DFT results

With SG4, we obtain for cadmium incorporated on the zinc sublattice in K$_{2}$NaZnF$_{6}$ (No. 87) (sublattice concentration 1/4) a density of states within about 0.4 eV of the Fermi energy of 0.609 states/eV per atom. With LDA, we obtain for CoNi$_{3}$Cu$_{2}$Al$_{6}$ (No. 38) a density of states within about 0.4 eV of the Fermi energy of 0.388 states/eV per atom. Calculations on hafnium incorporated on the zirconium sublattice in ZrRh$_{3}$Zn$_{2}$ (No. 164) (sublattice concentration 1/6) with PBEsol yield a density of states within about 0.4 eV of the Fermi energy of 0.371 states/eV per atom. With AM05, we obtain for phosphorus incorporated on the carbon sublattice in HfZrCN (No. 119) (sublattice concentration 1/8) a density of states within about 0.4 eV of the Fermi energy of 0.254 states/eV per atom. Calculations on Nb$_{2}$Co$_{3}$Ir$_{3}$ (No. 69) with BEEF-vdW yield a density of states within about 0.4 eV of the Fermi energy of 0.816 states/eV per atom and a mixing enthalpy with respect to Pm$\bar{3}$m NbIr$_{3}$ and Pm$\bar{3}$m NbCo$_{3}$ of 9.829 meV/atom. Calculations on palladium incorporated on the gold sublattice (next to 4 Ag, 2 Au and 6 Zn) in Au$_{5}$Ag$_{2}$Zn$_{5}$ (No. 12) (sublattice concentration 1/15) with PBEsol (remark: doubtful) yield a density of states within about 0.4 eV of the Fermi energy of 0.289 states/eV per atom. Calculations on a neutral Co vacancy in Sc4CoPd2Zn (R-3m) (32-atom cell) with HSE06 yield a density of states within about 0.4 eV of the Fermi energy of 0.495 states/eV per atom. With PBEsol, we obtain for a neutral palladium antisite on the tin site (8-fold site) in BaPdSn$_{3}$ (No. 107) (25-atom host supercell) a density of states within about 0.4 eV of the Fermi energy of 0.406 states/eV per atom. Calculations on a neutral nitrogen vacancy in Zr$_{6}$CN (No. 163) (32-atom host supercell) with r²SCAN+SOC yield a density of states within about 0.4 eV of the Fermi energy of 0.852 states/eV per atom. Calculations on CsRu2P2 (I4/mmm) with HSE06 yield a density of states within about 0.4 eV of the Fermi energy of 0.315 states/eV per atom, an arithmetic mean of the Voigt and Reuss shear moduli of 35.76 GPa, a polycrystalline Young's modulus (Hill) of 89.12 GPa, an elastic tensor component C$_{11}$ of 153.9 GPa, an elastic tensor component C$_{12}$ of 80.37 GPa and an elastic tensor component C$_{13}$ of 22.40 GPa. With PBEsol, we obtain for Y$_{3}$CuAg$_{2}$Al$_{3}$ (No. 189) a density of states within about 0.4 eV of the Fermi energy of 0.559 states/eV per atom and a mixing enthalpy with respect to P$\bar{6}$2m YAgAl and P$\bar{6}$2m YCuAl of -12.55 meV/atom. Calculations on La2Pt3IrSn4 (C222) with HSE06 yield a density of states within about 0.4 eV of the Fermi energy of 0.464 states/eV per atom. Calculations on a neutral Au vacancy in CaAuBi2 (P4/nmm) (32-atom cell) with r²SCAN+D3(BJ)-ATM yield a density of states within about 0.4 eV of the Fermi energy of 0.515 states/eV per atom. Calculations on VNi$_{2}$Te$_{3}$ (No. 11) with rVV10 yield a density of states within about 0.4 eV of the Fermi energy of 0.707 states/eV per atom. With HISS, we obtain for lithium incorporated on the gallium sublattice in β-CoGa (sublattice concentration 1/16) a density of states within about 0.4 eV of the Fermi energy of 0.148 states/eV per atom. With HSE06, we obtain for LaScNi2Ga2 (P-3m1) a density of states within about 0.4 eV of the Fermi energy of 0.635 states/eV per atom. Calculations on Sc$_{4}$AgAuHgAl (No. 12) with r²SCAN+D3(BJ) yield a density of states within about 0.4 eV of the Fermi energy of 0.719 states/eV per atom. Calculations on a neutral nitrogen vacancy in V$_{3}$N$_{2}$ (No. 167) (40-atom host supercell) with r²SCAN+rVV10 yield a density of states within about 0.4 eV of the Fermi energy of 0.631 states/eV per atom. Calculations on Nb$_{12}$Al$_{13}$Co (No. 10) (two solute atoms far from each other) with LDA yield a density of states within about 0.4 eV of the Fermi energy of 0.607 states/eV per atom. With WC, we obtain for Fe$_{6}$Co$_{2}$PdNi$_{3}$ (No. 10) a density of states within about 0.4 eV of the Fermi energy of 0.945 states/eV per atom, a spin polarisation near the Fermi level of -42.68 % and a largest atomic spin magnetic moment of 2.631 μ_B. Calculations on Hf substituting for In (site 2 of 2) in In3Te4 (R-3m) (1 in 12) with N12 yield a density of states within about 0.4 eV of the Fermi energy of 0.289 states/eV per atom. Calculations on Li (No. 71) with OFR2 yield a density of states within about 0.4 eV of the Fermi energy of 0.460 states/eV per atom. With r²SCAN+SOC, we obtain for SrZn$_{3}$Ga$_{2}$ (No. 191) a density of states within about 0.4 eV of the Fermi energy of 0.306 states/eV per atom. With SG4, we obtain for a neutral calcium vacancy in CaRhAsF (No. 129) (32-atom host supercell) a density of states within about 0.4 eV of the Fermi energy of 0.353 states/eV per atom.